Calculated properties

- junction between In0.5Al0.125Ga0.375P and Zn0.875Mg0.125Se0.75Te0.25 (substrate: GaAs(110)): HSE06+SOC (remark: this method failed a lab check: barrier for electrons) electron barrier from the first layer into the second -0.090 eV
- 1L BiOI in contact with Pd (111): r²SCAN+rVV10 with HSE06 band edges (remark: this method failed a lab check: a barrier's change between two contacts, against spectra) hole barrier 2.286 eV
- junction between ZnxMg1−xSe (x = 0.375) and In0.3125Al0.6875As0.9375Sb0.0625 (substrate: InP(110)): HSE06+SOC hole barrier from the first layer into the second -1.379 eV, computed first layer's gap 2.878 eV, computed second layer's gap 1.540 eV
- amorphous HfxTi1−xO2 (x = 0.9)/4H-SiC: dielectric-dependent PBE0 (remark: a learned potential made the glass) computed insulator gap 5.823 eV
- P6/mmm HfB2(0001) on P-1 Mg2V2O7(001): r²SCAN+rVV10 (remark: this method failed a lab check: work of separation) work of separation 3.24 J/m²
- tetragonal AlInAs2 (100) [zincblende (110)]/cuprite Cu2O (110) stack: r²SCAN+rVV10 work of separation 1.66 J/m², shortest distance across 1.75 Å, interface dipole 0.65 eV
- Pt(001) on ZnTiO3(10−14) (ilmenite structure): r²SCAN+rVV10 (remark: this method failed a lab check: a work of adhesion's change between two substrates) work of separation 1.21 J/m², work of adhesion (at most twice the metal's surface energy) 1.21 J/m², contact angle 121 degrees
- ZrNi/N-terminated diamond (110) Schottky junction: r²SCAN with HSE06 band edges (remark: this method failed its lab check) electron barrier 2.56 eV, hole barrier 2.74 eV
- V3Ir/BP (110) Schottky junction: r²SCAN with HSE06 band edges (remark: this method failed its lab check) electron barrier 1.29 eV, hole barrier 0.65 eV
- Ir (001) in contact with MgO (110): r²SCAN+rVV10 with HSE06 band edges electron barrier 3.42 eV
- LaSi/Si (001) Schottky junction, with segregated S: DFT-r2SCAN interface energy 0.17 J/m²
- cubic RuAl (100)/tetragonal AlGaAs2 (100) [zincblende (110)] stack: r²SCAN+rVV10 (remark: this method failed a lab check: work of separation) work of separation 4.02 J/m²
- ScGa/c-BN (110) Schottky junction: DFT-r2SCAN interface energy 2.00 J/m²
- B2 TiRe (110)/monoclinic Al2O3 (100) stack: r²SCAN+rVV10 (remark: this method failed a lab check: work of separation) work of separation 1.00 J/m²
- YNi3/Si (111) Schottky junction: r²SCAN with HSE06 band edges (remark: this method failed its lab check) electron barrier 0.48 eV, hole barrier 0.64 eV
- Mg3La/α-Ga2O3 (11-20) Schottky junction: r²SCAN with HSE06 band edges (remark: this method failed its lab check) electron barrier 1.08 eV, hole barrier 3.54 eV
- interstitial F at the TiGe2(010)/Ge(001) interface, impurity sheet density 1.24×10¹⁴ cm⁻²: DFT-HSE06 (remark: another sort of site lies lower; an idealized interface; the same calculation in r2SCAN failed its lab check) shift of the electron barrier (doped less clean) 0.03 eV
- Nb3Pt on amorphous Al2O3: r²SCAN with HSE06 band edges (remark: a learned potential made the glass; doubtful) hole barrier 4.383 eV
- amorphous Si0.7Nb0.3O2.15/4H-SiC: DFT-r2SCAN (remark: a learned potential made the glass) insulator density 2.490 g/cm³, insulator's optical permittivity 2.463
- hexagonal LaZn5 (10-10) on top of orthorhombic Sr2Nb2O7 (010): r²SCAN+rVV10 with HSE06 band edges (remark: this method failed a lab check: a barrier's change between two metals on one substrate) electron barrier -0.10 eV, hole barrier 4.15 eV
- crystalline Nb3Al/amorphous ZrO2, with 7 O/nm² at the interface: DFT-r2SCAN (remark: a learned potential made the glass) work function of the parted electrode 4.856 eV, unrelaxed work of separation 3.344 J/m²
- crystalline Ru3Pt on amorphous ZrO2 with 4.5 O/nm² between them: DFT-r2SCAN (remark: a learned potential made the glass; this method failed its lab check) effective work function 5.336 eV
- CsCl-type PrCd (100)/tetragonal Cu2HgGeS4 (001) stack: r²SCAN+rVV10 (remark: this method failed a lab check: work of separation) work of separation 3.89 J/m²
- junction between InxAl1−xAs (x = 0.4375) and In0.875Ga0.125As0.5P0.5 (substrate: InP(110)): HSE06+SOC electron barrier from the first layer into the second -0.481 eV, hole barrier from the first layer into the second -0.127 eV, computed first layer's gap 1.497 eV, computed second layer's gap 0.889 eV
- Y3Si5/6H-SiC (000-1) Schottky junction: r²SCAN with HSE06 band edges (remark: this method failed its lab check) electron barrier 1.60 eV, hole barrier 1.31 eV
- Ti/InAlAs2 (110) Schottky junction: r²SCAN with HSE06 band edges (remark: this method failed a lab check: a barrier's change between two contacts on one III–V crystal; this method failed a lab check: a barrier's change between two nitrides or other such compounds on Si or Ge) electron barrier 0.35 eV, hole barrier 1.01 eV
- hexagonal Ru (10-11) on top of zircon-type ZrSiO4 (110): r²SCAN+rVV10 with HSE06 band edges (remark: this method failed a lab check: a barrier's change between two metals on one substrate) electron barrier 2.12 eV, hole barrier 4.37 eV
- rhombohedral Ti2O3 (0001) on top of chalcopyrite CuBS2 (103): r²SCAN+rVV10 with HSE06 band edges (remark: this method failed a lab check: a barrier's change between two metals on one substrate) electron barrier 1.42 eV, hole barrier 1.32 eV
- TiAl (101) in contact with Li2O (111): r²SCAN+rVV10 with HSE06 band edges electron barrier 4.85 eV
- cubic InAs (110)/tetragonal AgGaSe2 (101) stack: r²SCAN+rVV10 work of separation 0.55 J/m², shortest distance across 2.42 Å, interface dipole -0.45 eV
- orthorhombic Zn2SnO4 (011) [spinel (111)]/orthorhombic InVO4 (011) stack: r²SCAN+rVV10 work of separation 2.02 J/m², shortest distance across 1.86 Å, interface dipole 0.43 eV
- orthorhombic CuTe (001)/cubic RbHgF3 (100) stack: r²SCAN+rVV10 (remark: this method failed a lab check: work of separation) work of separation 0.47 J/m²